DFT results

| compound | space group | case | functional | remark | substitutional energy [eV] |
|---|---|---|---|---|---|
| digallium pentatelluride | I4/m, No. 87 | lead atom occupying a gallium lattice site, 1 in 16 | SCAN+rVV10 | doubtful: it includes the strain energy of another functional's geometry | 0.96 |
| Y2IrNi3Ga4 | C222 | Cu substituting for Ni (4-fold site), 1 in 9 | r2SCAN | - | 0.39 |
| Li2MgIr | P-43m, No. 215 | manganese atom occupying a magnesium lattice site (next to 4 Ir, 4 Li and 6 Mg), 1 in 8 | HSE06 | - | 0.04 |
| Y4Cu2ZnGa | R-3m, No. 166 | lead atom occupying a gallium lattice site, 1 in 4 | LDA | doubtful: it includes the strain energy of another functional's geometry | 0.13 |
| GdAuCu4 | F-43m | Zn substituting for Cu, 1 in 16 | HSE06 | doubtful: it includes the strain energy of another functional's geometry | -0.27 |
| Mg2CdZn3Te6 | P1, No. 1 | gold atom occupying a magnesium lattice site (site 2 of 2), 1 in 4 | PET-OMat-S (machine-learned potential) | - | 1.95 |
| La2Pd3TiGe4 | C222 | Pt substituting for Pd (5-fold site), 1 in 9 | BEEF-vdW | doubtful: it includes the strain energy of another functional's geometry | -0.35 |
| Fe13Ge3 | Pm-3m, No. 221 | iridium atom occupying an iron lattice site (site 2 of 4), 1 in 26 | r2SCAN | - | -0.03 |
| Nb | P63/mmc | Ta substituting for Nb (16-fold site), 1 in 36 | r2SCAN+rVV10+SOC | doubtful: it includes the strain energy of another functional's geometry | 0.04 |
| hexagonal close-packed aluminum | - | substitutional cobalt dopant, 1 in 36 | optB88-vdW | doubtful: it includes the strain energy of another functional's geometry | -0.45 |
| Ca2RuIr3Si4 | P-4m2 | Y substituting for Ca, 1 in 8 | vdW-DF-C09 | doubtful: it includes the strain energy of another functional's geometry | -0.81 |
| ordered In0.5Al0.5N | Cm, No. 8 | boron atom occupying an aluminum lattice site (site 2 of 3), 1 in 8 | HSE06 | - | 1.75 |
| PtPd2Au | C2/m, No. 12 | indium atom occupying a gold lattice site, 1 in 9 | r2SCAN | - | -1.38 |
| monoclinic Ga2S3 | Cc | Ge substituting for Ga (site 2 of 2), 1 in 12 | LDA | doubtful: it includes the strain energy of another functional's geometry | 2.02 |
| LaPdCuZn | R3m, No. 160 | aluminum atom occupying a zinc lattice site, 1 in 8 | r2SCAN+SOC | doubtful: it includes the strain energy of another functional's geometry | -0.41 |
| Ba3Au2Zn2P4 | P-3m1, No. 164 | copper atom occupying a zinc lattice site, 1 in 8 | PBEsol | - | 0.37 |
| PtPdAl | Pnma, No. 62 | zinc atom occupying an aluminum lattice site, 1 in 8 | r2SCAN+SOC | doubtful: it includes the strain energy of another functional's geometry | 1.14 |
| Ruddlesden–Popper Sr3Ti2O7 | I4/mmm | Br substituting for O (site 2 of 3), 1 in 14 | PBEsol | - | 3.40 |
| ZrNi2Ge3 | I4/mmm, No. 139 | arsenic atom occupying a germanium lattice site (5-fold site), 1 in 12 | rVV10 | doubtful: it includes the strain energy of another functional's geometry | -0.20 |
| L12 titanium trialuminide | - | germanium atom occupying an aluminum lattice site, 1 in 24 | r2SCAN | doubtful | 0.65 |
| La5SiTe4 | I4/m | Y substituting for La (next to 2 Si and 4 Te), 1 in 20 | HSE06 | doubtful: it includes the strain energy of another functional's geometry | 0.52 |
| Cd3Hg2Se4Te | P1, No. 1 | silver atom occupying a mercury lattice site (next to 2 Se and 2 Te), 1 in 6 | r2SCAN | - | 0.70 |
| half-Heusler LuPtSb | F-43m | Pb substituting for Sb, 1 in 8 | r2SCAN | - | 0.98 |
| L12 TiCo3 | Pm-3m | Nb substituting for Ti, 1 in 8 | r2SCAN | doubtful | 0.75 |